Calculated properties

Compound; Symmetry; Case; Theory; Remark; Result
ordered Cd0.5Zn0.5Te(110) surface; No. 26; thickness t = 3.8 Å; PBEsol+D3(BJ); doubtful: it includes the strain energy of another functional's geometry; specific surface energy 0.42 J m⁻²
O4 Ti3; No. 139; F_O (4-fold site), substituted fraction x = 1/20; LDA; doubtful: it includes the strain energy of another functional's geometry; ΔE_sub 1.08 eV
Co1 Ni2 Pd1(11-20) surface; No. 187; thickness t = 3.8 Å; GGA-PBEsol; -; specific surface energy 2.36 J m⁻²
potassium hexafluoroiridate(V); No. 166; (11-20)-oriented surface, thickness t = 3.8 Å; HISS; doubtful: it includes the strain energy of another functional's geometry; specific surface energy 0.07 J m⁻²